Simulation summary

Se substituting for Sb (next to 4 Ga) in InGa4As2Sb3 [Cm] (1 in 9) was studied in HSE06, where its calculated gap between filled and empty levels equals 0.000 eV.

Within r2SCAN+SOC, MAX-phase V2GaC is found to have a density of states within about 0.4 eV of the Fermi level of 0.562 states/eV per atom.

BiTeSeCl4 [P-1] was studied in r2SCAN+D3(BJ), where its volume equals 31.3 Å³ per atom.

Within r²SCAN, the (001) surface of PdAu2Sn2 [C2/c] (6.6 Å film) is found to have a mean distance to the nearest neighbour of 2.707 Å, a distance between the film's outermost nuclei of 5.871 Å and a shortest distance between two atoms of 2.687 Å.

Within r²SCAN, the (11-20) facet of AgCu2 [P-3m1] (d_slab = 5.4 Å) is found to have a surface energy of 1.31 J/m².

Within r²SCAN, a neutral Si vacancy (site 6 of 8) in HfZrTi2Si8 [Pm] (supercell size: 24 atoms) is found to have a density of states within about 0.4 eV of the Fermi level of 0.295 states/eV per atom.

A 2D form of NbWS3Se [P2_1/m] (1 layer thick) was studied in r2SCAN+D3(BJ), where its cleavage energy equals 0.47 J/m².

The (311) facet of NbIr3 [Pm-3m] (d_slab = 5.9 Å) was studied in BLYP, where its calculated band gap equals 0.00 eV.